Simulation summary

formula	symmetry	case	functional	remark	result
Ge(100)-p(2×2) (clean, buckled dimers)	-	B atom (in B2H6; bonded to 4 H) of reacted B2H6 (rearranged), coverage = 0.78/nm2	HSE06 ΔSCF on r²SCAN+rVV10 geometries	not checked against measurements; other products may be lower	B 1s binding energy shift relative to B bonded to 4 H and B in gas-phase B2H6 -3.10 eV
amorphous SiO2 with 4.1 OH per nm²	-	B atom (in BH2; bonded to 2 H, and to O of the surface) of reacted BH3 (split into BH2 (on O) and H (on Si)), coverage 0.69 per nm²	PBEsol ΔSCF on r²SCAN+rVV10 geometries	not checked against measurements; one small patch, and a learned potential made the glass; the surface is metastable, as it has a lower form; other products may be lower	boron 1s core-electron binding energy shift (ΔCEBE) from B bonded to 3 H in gaseous BH3 -0.89 eV
Ru(0001) surface with a 1/4 ML p(2×2) oxygen adlayer in hcp hollow sites	-	B atom (in BH2; bonded to 2 H, and to O and 3 Ru of the surface) of reacted BH3 (split into BH2 (on O and Ru) and H (on Ru)), coverage = 0.99/nm2	r²SCAN ΔSCF on r²SCAN+rVV10 geometries	not checked against measurements; other products may be lower	ΔBE(B 1s) vs. B bonded to 3 H in gas-phase BH3, after adding the work function Φ of the adsorbate-free surface -2.97 eV; initial-state B 1s CLS vs B bonded to 3 H in BH3(g), after adding Φ of the adsorbate-free surface 1.61 eV; B 1s binding-energy shift due to final-state effects, relative to boron bonded to 3 hydrogen atoms in gaseous BH3, after adding the work function of the surface without adsorbates -4.58 eV
4H-SiC	-	B_i center, 4H polytype, charge +1, atom: B with 3 C at 1.74 Å and 6 Si at 2.21 to 2.27 Å, part of the defect	HSE06 ΔSCF on r²SCAN geometries	such values missed their lab check, which had only other elements	B 1s core-level shift with respect to B_Si in the -1 charge state 1.62 eV
clean NiSi(010) slab (Miller indices referred to the Pnma cell with b shortest)	-	B atom (in B2H5; bonded to 3 H and B, and to Si and Ni of the surface) of reacted B2H6 (split into B2H5 (on Ni and Si) and H (on Si)), coverage = 0.89/nm2	PBEsol ΔSCF on r²SCAN+rVV10 geometries	not checked against measurements; the thin slab distorts; the surface is metastable, as it has a lower form; other products may be lower	B 1s CLS (reference: B bonded to 4 H and B in B2H6 gas, adsorbate-free surface WF added) -2.24 eV
hydroxylated α-Al2O3(0001), with 15.3 bridging OH per nm²	-	B atom (bonded to 3 C, and to O of the surface) of intact adsorbed BMe3, coverage 0.73 per nm²	HSE06 ΔSCF on r²SCAN+rVV10 geometries	not checked against measurements	core-level B 1s binding-energy shift (relative to B bonded to 3 C in gaseous BMe3) -2.51 eV
c-BN	-	N_i center, charge -1, atom: B with 4 N at 1.39 to 1.63 Å, 1.4 Å from the defect	r²SCAN ΔSCF	such values missed their lab check, which had only other elements	change in boron 1s binding energy from its perfect-crystal value -1.71 eV; B 1s BE shift due to initial-state effects, relative to the perfect lattice -1.75 eV; screening contribution to the B 1s binding-energy shift with respect to the pristine crystal 0.04 eV
bare W(110)	-	B atom (in BH2; bonded to 2 H, and to 4 W of the surface) of reacted B2H6 (split into BH3 (on W), BH2 (on W) and H (on W)), coverage 0.88 per nm²	PBEsol ΔSCF on r²SCAN+rVV10 geometries	not checked against measurements; other products may be lower	B 1s CLS (reference: B bonded to 4 H and B in B2H6 gas, adsorbate-free surface WF added) -3.50 eV
Si-I	-	(B_Si + Bi_Si) complex, charge 0, atom: B with 3 Si at 2.06 to 2.07 Å and 1 Bi at 2.40 Å, part of the defect	r²SCAN ΔSCF	such values missed their lab check, which had only other elements; one k-point can split like atoms by about 0.3 eV	B 1s core-level shift with respect to B_Si in the -1 charge state 0.67 eV; initial-state term of ΔEB(B 1s) (reference: B on the Si site, defect charge -1) 0.77 eV; B 1s XPS shift due to final-state effects (referenced to boron substituting for silicon in the -1 charge state) -0.10 eV
bare NiAl(110)	-	B atom (in B2H5; bonded to 3 H and B, and to Ni and Al of the surface) of reacted B2H6 (split into B2H5 (on Al and Ni) and H (on Ni)), coverage 1.08 per nm²	PBEsol ΔSCF on r²SCAN+rVV10 geometries	not checked against measurements; other products may be lower	B 1s CLS (reference: B bonded to 4 H and B in B2H6 gas, adsorbate-free surface WF added) -3.16 eV
β-Si3N4(0001) surface with 6.0 NH2 and 6.0 NH groups per nm²	-	B atom (in BCl2; bonded to 2 Cl, and to N of the surface) of the adsorbed product of the step N-H* + BCl3 → N-BCl2* + HCl, coverage = 0.67/nm2	HSE06 ΔSCF on r²SCAN+rVV10 geometries	not checked against measurements; the product may have lower forms; less sure, as electrons probably drifted into a level that the hole pulls down	boron 1s core-electron binding energy shift (ΔCEBE) from B bonded to 3 Cl in gaseous BCl3 -3.78 eV
wurtzite AlN	P63mc	B on Al's site next to interstitial N, charge +3, atom: B with 3 N at 1.45 to 1.48 Å, part of the defect	HSE06 ΔSCF on r²SCAN geometries	such values missed their lab check, which had only other elements	B 1s core-level shift with respect to B_Al in the 0 charge state 1.77 eV
hydroxylated monoclinic HfO2(-111), with 2.3 terminal OH and 2.3 bridging OH per nm²	-	B atom (in B2H6; bonded to 3 H, and to O of the surface) of reacted B2H6 (rearranged), coverage 0.76 per nm²	PBEsol ΔSCF on r²SCAN+rVV10 geometries	not checked against measurements; other products may be lower	B 1s binding energy shift relative to B bonded to 4 H and B in gas-phase B2H6 -1.31 eV
TiN(111) covered by 2/3 ML O + 1/3 ML OH, both on the N sites that continue the bulk lattice	-	B atom (bonded to 3 F, and to O of the surface) of intact adsorbed BF3, coverage = 1.08/nm2	PBEsol ΔSCF on r²SCAN+rVV10 geometries	not checked against measurements; an idealized termination	ΔBE(B 1s) vs. B bonded to 3 F in gas-phase BF3, after adding the work function Φ of the adsorbate-free surface -5.17 eV
bare Cu(111)	-	B atom (bonded to 3 Br, and to 3 Cu of the surface) of intact adsorbed BBr3, coverage 1.14 per nm²	RPBE ΔSCF on r²SCAN+rVV10 geometries	not checked against measurements; at best metastable, as a reacted form is lower	ΔBE(B 1s) vs. B bonded to 3 Br in gas-phase BBr3, after adding the work function Φ of the adsorbate-free surface -3.06 eV
zinc-blende GaAs	F-43m, no. 216	(B_Ga + V_Ga) complex, charge -3, atom: B with 4 As at 2.13 to 2.19 Å, part of the defect	PBEsol ΔSCF on r²SCAN geometries	such values missed their lab check, which had only other elements; one k-point can split like atoms by about 0.3 eV	B 1s core-level shift with respect to B_Ga in the 0 charge state -0.86 eV
bare amorphous InGaZnO4	-	B atom (in a molecule with no bond to the surface; bonded to 4 H and B; one of 2 alike) of intact adsorbed B2H6, coverage 0.86 per nm²	PBEsol ΔSCF on r²SCAN+rVV10 geometries	not checked against measurements; one small patch, and a learned potential made the glass; at best metastable, as a reacted form is lower	B 1s binding energy shift relative to B bonded to 4 H and B in gas-phase B2H6 -0.58 eV
sinoite (Si2N2O)	-	(B_Si + V_O) complex, charge +1, atom: B with 3 N at 1.47 to 1.48 Å, part of the defect	r²SCAN ΔSCF	such values missed their lab check, which had only other elements	B 1s core-level shift with respect to B_Si in the -1 charge state 0.76 eV; initial-state term of ΔEB(B 1s) (reference: B on the Si site, defect charge -1) 0.91 eV; B 1s XPS shift due to final-state effects (referenced to boron substituting for silicon in the -1 charge state) -0.15 eV
bare Mo(110)	-	B atom (in BCl; bonded to Cl, and to 4 Mo of the surface) of reacted BCl3 (split into BCl (on Mo) and 2 × Cl (on Mo)), coverage 0.89 per nm²	r²SCAN ΔSCF on r²SCAN+rVV10 geometries	not checked against measurements; other products may be lower	ΔBE(B 1s) vs. B bonded to 3 Cl in gas-phase BCl3, after adding the work function Φ of the adsorbate-free surface -6.96 eV; initial-state B 1s CLS vs B bonded to 3 Cl in BCl3(g), after adding Φ of the adsorbate-free surface -3.01 eV; B 1s binding-energy shift due to final-state effects, relative to boron bonded to 3 chlorine atoms in gaseous BCl3, after adding the work function of the surface without adsorbates -3.95 eV
bare RuAl (110) substrate	-	B atom (in B2H4; bonded to 2 H and B, and to 2 Ru of the surface) of reacted B2H6 (split into B2H4 (on Ru) and 2 × H (on Ru)), coverage = 1.00/nm2	RPBE ΔSCF on r²SCAN+rVV10 geometries	not checked against measurements; other products may be lower	B 1s CLS (reference: B bonded to 4 H and B in B2H6 gas, adsorbate-free surface WF added) -2.84 eV
zinc-blende SiGe	F-43m, no. 216	(B_Ge + O_i) complex, an ordered alloy, charge -1, atom: B with 1 O at 1.41 Å and 3 Si at 2.09 Å, part of the defect	r²SCAN ΔSCF	such values missed their lab check, which had only other elements; one k-point can split like atoms by about 0.3 eV	B 1s core-level shift with respect to B_Ge in the -1 charge state 0.81 eV; initial-state term of ΔEB(B 1s) (reference: B on the Ge site, defect charge -1) 0.40 eV; B 1s XPS shift due to final-state effects (referenced to boron substituting for germanium in the -1 charge state) 0.41 eV
cubic diamond (C)	-	(B_C + O_C) complex, charge +1, atom: B with 3 C at 1.55 Å and 1 O at 1.69 Å, part of the defect	HSE06 ΔSCF on r²SCAN geometries	such values missed their lab check, which had only other elements	B 1s core-level shift with respect to B_C in the -1 charge state 3.99 eV
bare MgO(100)	-	B atom (bonded to 3 Cl, and to O of the surface) of intact adsorbed BCl3, coverage 0.71 per nm²	PBEsol ΔSCF on r²SCAN+rVV10 geometries	not checked against measurements; a bond of the surface opens	boron 1s core-electron binding energy shift (ΔCEBE) from B bonded to 3 Cl in gaseous BCl3 -2.55 eV
h-BN on monolayer MoS2	-	B atom (bonded to 3 N at 1.44 Å; 5.1 Å into the h-BN from the interface) in a stack	HSE06 ΔSCF on HSE06+D3(BJ) geometries	atoms' shifts narrowly missed their lab check; one small model of the interface	core-level B 1s binding-energy shift (relative to the mean line inside the h-BN) 0.00 eV